Simulation summary

Task: estimate the r2SCAN+rVV10//rev-vdW-DF2 result for Hf(N(CH3)2)4 adsorbed on Si-terminated HfSi(210) (axes b < c < a) (remark: the same calculation in rev-vdW-DF2 missed its lab check).
Answer: binding energy to the surface (negative if bound) -3.09 eV and E_f (vs. Hf(s), CH4(g), NH3(g), H2(g)) 3.53 eV

Task: estimate the r²SCAN result for an excess Mg atom in non-crystalline Na2Si2O5 (q = +2, ensemble mean over amorphous models, lowest-energy site in each) (remark: this method missed its lab check; a learned potential made the glass).
Answer: first-neighbour distance of the Mg atom 1.90 Å

Q: What does HSE give for a nearest-neighbor Cu_Zn–Sn_Zn pair in wurtzite zinc(II) oxide in P6_3mc (charge +2, spin 1/2, about C1 symmetry, nucleus: Sn with 4 O at 1.95 to 1.96 Å, part of the defect, 3.49 Å from the atom with the most spin)?
A: The ∫(ρ↑ − ρ↓) dV over the atom's Voronoi cell is 0.000 electrons.

Task: estimate the HSE result for Ag_In in bixbyite indium(III) oxide in Ia-3 (In sublattice position coordinated by 6 O atoms, mean separation 2.18 Å, total spin magnetization 1 μB (charge state +1), 0 μB (charge state 0), metastable state of the 0 defect) (remark: a lower electronic state was found; the host also self-traps holes; such barriers missed their lab check, and real ones can be far lower).
Answer: Marcus barrier for hole capture in charge state 0 0.01 eV

Task: estimate the r2SCAN-D4/SMD//B3LYP-D4 with no outer waters result for the aqueous conversion of [Co(C3H4N2)3(H2O)3]²⁺ (octahedral, quartet, ligand bound by 3 ring N, protonated at ring N ×3) to [Co(C3H4N2)3(H2O)2]²⁺ (trigonal bipyramidal, quartet, ligand bound by 3 ring N, protonated at ring N ×3) (balanced by liquid water; ligand, in any protonation state: imidazole) (remark: not checked against measurements).
Answer: standard free energy change ΔG° at 25 °C 0.3 kJ/mol

Task: estimate the PBEsol on r2SCAN+rVV10 geometries result for a wurtzite Al0.67Sc0.33N(0001) capacitor with short-circuited Mo(110) electrodes (8 cation planes thick, ordered alloy with zigzag chains of the rarer cation, bcc Mo strained to fit the film, abrupt single-domain model, with Pt in place of the metal of the electrode's first plane at its top interface, polarized away from the top interface) (remark: not checked against measurements; an electrode reconstructed).
Answer: n-type barrier-height shift at the top interface compared with the unmodified one 0.72 eV

Q: What does ωB97X-D3(BJ) give for the product complex of the gas-phase ligand exchange TiHI3 + SiH4 → TiH2I2 + SiH3I (singlet)?
A: The Ti–I distance (bond broken in the reaction) is 2.79 Å, the titanium-iodine bond order from Mayer analysis for the bond that the reaction breaks is 0.52, the Si–H distance (bond broken in the reaction) is 2.69 Å, the silicon-hydrogen bond order from Mayer analysis for the bond that the reaction breaks is 0.03, the r_Ti–H (bond formed during the reaction) is 1.66 Å and the Mayer bond order of the new Ti–H bond made by the reaction is 0.83.

Task: estimate the r2SCAN+rVV10 result for H adsorbed on clean Co(0001), coverage 6.3 nm⁻² (lateral cell area of 0.63 nm²).
Answer: mean Bader charge (added H bonded to 3 Co, in an hcp hollow) -0.36 e and mean H-Co bond length (added H bonded to 3 Co, in an hcp hollow) 1.745 Å

Q: What does transition-state theory on HSE06-D3(BJ)//r2SCAN+rVV10 give for the reaction Ge-H* + InMe3 → Ge-InMe2* + CH4 (ligand exchange on a hydrogen-ended surface) on Ge(111) whose outermost Ge atoms each hold one H (1.25 nm² slab cell) (remark: not checked against measurements)?
A: The log10 of the rate coefficient in s⁻¹ for crossing the barrier out of the adsorbed state at 300 °C is 3.7 and the log10 of the rate coefficient in s⁻¹ for crossing the barrier out of the adsorbed state at 400 °C is 5.0.

Q: What does LAK on r2SCAN geometries give for an O atom (bonded to 2 In and 1 Zn; 3.15 Å from the defect) at an O vacancy holding one H (charge +1; as H on metal; the missing O was bonded to 4 In; nearest metals In at 2.0 Å, In at 2.4 Å, In at 2.4 Å, In at 2.9 Å and In at 3.4 Å) in amorphous In-Zn-O with In:Zn = 5:1 (remark: such values missed their lab check; a learned potential made the glass)?
A: The ¹⁷O quadrupole coupling C_Q (eQV_zz/h) is 4.94 MHz.

Task: estimate the HSE result for a nearest-neighbor S_O–Sr_Hf pair in monoclinic hafnia in P2_1/c (charge -1, spin 1/2, on the O site with 3 Hf at a mean 2.08 Å, about C1 symmetry, nucleus: O with 3 Hf at 2.09 to 2.15 Å, 2.56 Å from the atom with the most spin) (remark: this charge is never the stable one).
Answer: ¹⁷O isotropic hyperfine coupling constant -10.2 MHz, ¹⁷O anisotropic HFCC A_aniso (A∥ = A_iso + 2A_aniso) -6.17 MHz, ∫(ρ↑ − ρ↓) dV over the atom's Voronoi cell 0.037 electrons, s-orbital spin population in the atom's PAW sphere 0.001 electrons and integrated p spin density inside the atomic PAW sphere 0.029 electrons

Task: estimate the rev-vdW-DF2 result for the surface reaction Al(CH3)2Cl2* → Al(CH3)2Cl* + Cl* over θ-CuAl2(101) (Al/Cu termination) (remark: this method puts whole depositions too far uphill).
Answer: energy of reaction with all species adsorbed separately -0.36 eV

Task: estimate the ωB97M-V/SMD//B3LYP-D4 result for the third transition state in the aqueous cleavage of the Si-N bond of Si(OH)2F-NHSiH3 (a cluster model of silicon nitride) by HF with H3PO4 (3 further explicit waters, etchant at 1 mol/L, its parts already together, associative path; at this point: Si-O breaks).
Answer: WBI of the Si–N bond to the leaving group 0.47, IAO charge on the central Si atom 1.91 e and IAO partial charge of the leaving nitrogen atom -0.93 e

Task: estimate the rev-vdW-DF2 result for acac ligand detachment from Ir(acac)3* to give Ir(acac)2* + acac* on Ir(211) with Al preadsorbed at 4.4 × 10¹⁴ atoms/cm² (1.82 nm² cell, acac: acetylacetonate) (remark: this method missed its lab check on clean surfaces' barriers; DFT didn't follow the whole path; the clean surface's value is doubtful).
Answer: TS energy shift, covered minus clean surface, gas-referenced 0.05 eV

Q: What does r²SCAN give for Zn migration by the interstitial mechanism in Zr in P63/mmc (remark: this method missed its lab check; a lower path may be missing)?
A: The height of the highest saddle point above the substitutional configuration of the diffusing atom is 2.07 eV.

Q: What does r2SCAN+rVV10 give for the reaction As-As + HCl → As-Cl + H-As of one molecule with one As-As bond in glassy As2Se3 (bond with min. E_TS among those tested) (remark: barely checked against measurements; a learned potential made the glass; probably about 0.2 eV too low, to judge by coupled cluster on molecules; a higher saddle may lie on the way)?
A: The activation energy E_a from the lowest-energy pre-reaction state at the bond is 0.99 eV.

Task: estimate the HSE result for a nearest-neighbor Hf_Al–Si_Al pair in alpha-aluminum oxide in R-3c (charge +1, spin 1/2, about C3 symmetry, nucleus: O with 2 Al at 1.80 to 1.81 Å and 1 Hf at 2.04 Å, 2.39 Å from the atom with the most spin, mean of 3 alike) (remark: this charge is never the stable one).
Answer: integrated p spin density inside the atomic PAW sphere 0.079 electrons

Task: estimate the PBEsol on r2SCAN geometries result for substitutional Be on the Ru site in amorphous Ru50Zr50 (averaged over the different sites) (remark: not checked against measurements; a learned potential made the glass; sites were chosen for an easy hop of the host's atom).
Answer: defect-pair binding energy with a neighbouring V_Ru (positive: attractive, negative: repulsive) -0.17 eV and barrier to jump into a neighbouring Ru vacancy 1.33 eV

Task: estimate the HSE06 on r2SCAN geometries result for Ti on Al's site at the perfect basal screw dislocation in AlN in P63mc (Burgers vector 1/3⟨11-20⟩, line along ⟨11-20⟩, core structure: shuffle set, in the middle of a six-membered ring, one defect per 12.4 Å of line) (remark: the same calculation in r2SCAN missed its lab check in Si).
Answer: binding energy to the dislocation (positive = attractive) at a Fermi level 0.27 eV above the VBM 0.65 eV and binding energy to the dislocation (positive = attractive) at a Fermi level 5.28 eV above the VBM 1.88 eV

Task: estimate the ωB97X-D3(BJ) result for the transition state of the gas-phase protolysis Ta((CH3)3CN)(N(CH3)2)3 + (CH3)2NNH2 → Ta(CH3N(CH3)NH)((CH3)3CN)(N(CH3)2)2 + HN(CH3)2 (singlet reaction channel).
Answer: breaking Ta–N bond length 2.26 Å, Mayer bond index of the breaking Ta···N bond 0.54, breaking H–N bond length 1.25 Å, Mayer bond index of the breaking H···N bond 0.51, Ta-N distance (forming bond) 2.36 Å and MBO(Ta···N) for the bond being formed 0.65

Q: What does r2SCAN molecular dynamics give for the recoil ejection of F from the surface of (100) surface of aluminum, initially bare, with 0.8 fluorine atoms added per square nanometer (outermost F atom with 2 F-Al bonds to the surface, 5.873 eV recoil along the outward surface normal, 1.27 nm² cell, 0 K, single trajectory) (remark: the fragment may still share charge with the slab where its flight was stopped)?
A: The kinetic energy of the fluorine atom's motion normal to the surface at 7.15 fs into the trajectory is 5.05 eV, the kinetic energy of the fluorine atom's motion normal to the surface at 15.15 fs into the trajectory is 3.77 eV, the kinetic energy of the fluorine atom's motion normal to the surface at 22.84 fs into the trajectory is 2.84 eV, the kinetic energy of the fluorine atom's motion normal to the surface at 33.65 fs into the trajectory is 2.01 eV, the kinetic energy of the fluorine atom's motion normal to the surface at 46.44 fs into the trajectory is 1.50 eV and the kinetic energy of the fluorine atom's motion normal to the surface at 58.4 fs into the trajectory is 1.27 eV.

Q: What does HISS give for the La_Si point defect near the interface of SiO2 on Si3N4 (1.8 Å into the amorphous SiO2 from interface 2, at a site bonded to 1 N + 3 O, Fermi level at the VBM of amorphous Si3N4, against double hcp La and Si) (remark: one site in one model; a hybrid's energy for a metal is a doubtful reference; not checked against measurements)?
A: The formation energy (q = 0) is 1.57 eV and the formation energy (q = -1) is 2.44 eV.

Task: estimate the DFT-LDA result for Pca2₁ ZrO2 with Ga on 3.12% and V on 3.12% of the cation sites (cell relaxed to zero stress, single Zr30GaVO64 SQS, all units switched together through Pbcm, oxygen penetrating the cation planes) (remark: the same calculation in r2SCAN+rVV10 missed its lab check; real films switch at far lower fields).
Answer: ideal coercive field from the steepest point of the switching energy profile, forward 12.6 MV/cm and intrinsic coercive field from the maximum slope of the switching path, backward 12.6 MV/cm

Task: estimate the LAK on r2SCAN geometries result for an H atom (neighbours Zn at 1.71 Å (which has 3 O), Zn at 1.76 Å (4 O), Zn at 1.93 Å (4 O); nearest O at 2.40 and 2.54 Å) at interstitial H (charge -1; as H on metal; nearest metals Zn at 1.7 Å, Zn at 1.8 Å, Zn at 1.9 Å, Zn at 2.4 Å and Ga at 3.1 Å) in amorphous mixed oxide of indium, gallium and zinc in the atomic proportions 1:3:6 (remark: such values missed their lab check, which had only other elements; a learned potential made the glass; usually not the lowest form at this charge; includes a lasting rearrangement of the glass).
Answer: ²H quadrupole coupling constant C_Q 0.037 MHz and EFG tensor asymmetry 0.85

Task: estimate the HSE06-D3(BJ)//r2SCAN+rVV10 result for the etch step (*O)3Si(OH) + HF(g) + NH3(g) → (*O)3SiF + H2O(g) + NH3(g) (HF replacing OH, with NH3 as the proton's relay) on amorphous SiO2 with 2.1 OSiMe3 and 2.1 OH per nm² (at the Si that starts bonded to O at 1.60, O at 1.61, O at 1.62 and O at 1.65 Å, whose 1.62 Å bond breaks, 1.45 nm² cell) (remark: r2SCAN+rVV10 missed its lab check on barriers; one patch of a glass that a learned potential made; one site of one small amorphous model).
Answer: E(TS) − E(separated reactants) -0.36 eV and reverse activation energy relative to the adsorbed products 0.89 eV

Q: What does LAK on r2SCAN geometries give for an In atom (neighbours O at 2.08, 2.10, 2.18 and 2.35 Å; H at 1.78 Å; nearest metal Zn at 3.07 Å; 1.78 Å from the defect) at an O vacancy with one H 2.7 Å away (charge 0; as H on metal; the missing O was bonded to 2 In and 2 Zn; the metals nearest to the vacant site are In at 2.0 Å, Zn at 2.0 Å, In at 2.2 Å, Zn at 2.7 Å and Ga at 3.6 Å) in amorphous mixed oxide of indium, gallium and zinc in the atomic proportions 5:1:6 (remark: not checked against measurements; a learned potential made the glass; the isotropic part lacks core polarization; this form is never the stable one in HSE06)?
A: The ¹¹⁵In Fermi contact hyperfine coupling is -130 MHz, the principal ¹¹⁵In hyperfine coupling constant of least magnitude is -113 MHz, the ¹¹⁵In A-tensor principal value (middle by absolute value) is -136 MHz and the strongest principal hyperfine coupling to the indium-115 nucleus is -141 MHz.

Task: estimate the optB88-vdW//rev-vdW-DF2 result for the reaction Zr(CH3)2Cp2* → Zr(CH2)(CH3)Cp2* + H* on Al-terminated D023-ZrAl3(110) (remark: this method puts whole depositions too far uphill).
Answer: energy of reaction with all species adsorbed separately -0.74 eV

Q: What does r²SCAN give for a nearest-neighbor La_Zr–Ta_Zr pair in monoclinic zirconium dioxide in P2_1/c (minimum-energy configuration at every charge state) (remark: not checked against measurements)?
A: The acceptor ionization energy (0/−) is 4.00 eV, the dε(0/-1)/dP, referenced to the VBM is 14 meV/GPa and the d[E_C − ε(0/-1)]/dP is -13 meV/GPa.

Task: estimate the DD-r2SCAN result for Co_Ti in rutile (titania) (net magnetization 4 μB (q = -1), 3 μB (q = -2)) (remark: the spin is unsure; depends on the cell's size; such values missed their lab check).
Answer: emission FWHM at 0 K for electron capture in charge state -1 0.49 eV

Task: estimate the transition-state theory on HSE06-D3(BJ)//r2SCAN+rVV10 with a ωB97M-V cluster correction result for the etch step (*Si)3Si(OH) + HBr(g) → (*Si)3SiBr + H2O(g) (HBr replacing OH) on OH-terminated Si(111) (one OH per top-layer Si) (periodic slab with a lateral area of 1.15 nm²) (remark: r2SCAN+rVV10 missed its lab check on barriers; a higher saddle may lie on the way; the saddle covers only a later part of the step).
Answer: common logarithm of the rate coefficient in s⁻¹ for crossing the barrier from the adsorbed state at 25 °C 2.2, common logarithm of the rate coefficient in s⁻¹ for crossing the barrier from the adsorbed state at 250 °C 6.6 and common logarithm of the rate coefficient in s⁻¹ for crossing the barrier from the adsorbed state at 600 °C 8.9

Q: What does harmonic transition-state theory on RPBE//rev-vdW-DF2 give for the surface reaction Ni(CH3N(CH3)CH2C(CH3)O)(ads) → Ni(ads) + CH3N(CH3)CH2C(CH3)O(ads) on Ni2Al3(10-11) (Al termination) (remark: the saddle has no imaginary mode on a rigid slab; a lower minimum than the products' lies just after the saddle; an earlier saddle may be higher)?
A: The lg(k_rev/s⁻¹) at 300 °C, site-normalised, unit coverages is 1.9.

Task: estimate the r²SCAN result for a freestanding 3-nm-thick (010)-oriented thin film of NiSi (nickel monosilicide) in Pnma (18 layers of atoms, upper face decorated with ordered nitrogen adatoms at an areal density of 3.5 nm⁻²).
Answer: separation of atomic planes 1 and 2 from the top after relaxation 1.629 Å, separation of atomic planes 2 and 3 from the top after relaxation 1.665 Å and separation of atomic planes 3 and 4 from the top after relaxation 1.667 Å